DFT results

| Formula | System | Theory | Remark | Result |
|---|---|---|---|---|
| single adsorbed nickel atom on (110)-oriented copper strained 1.5% in biaxial tension | - | r2SCAN+rVV10 | the adatom is metastable, as it's lower once it enters or rearranges the surface | shortest interatomic distance to Cu at the equilibrium adsorption site (lowest in energy) 2.30 Å; vertical adatom height in the most favourable adsorption site, referenced to the clean surface's outermost atom 1.07 Å; Bader charge at the most stable site 0.01 e; adatom local spin magnetic moment, magnitude, by Hirshfeld analysis at the energetically most favorable site 0.94 Bohr magnetons |
| F on O's site in a stack of amorphous HfO2 and amorphous SiO2 between TiN(001) electrodes with 1.7 more O per nm² | 5.4 Å from the electrode's outer plane at interface 1 (with the amorphous HfO2), in the amorphous HfO2, at a site bonded to 4 Hf, 8.6×10¹³ per cm² | DFT-HSE06 | one site in one model; includes another atom's leaving its site | charge state q(E_F = E_F,electrode) 1 e; number of electrons the electrode gains from the defect, from Bader analysis 0.55; shortest bond length of the F atom, to Hf 2.200 Å; fluorine Bader charge -0.82 e |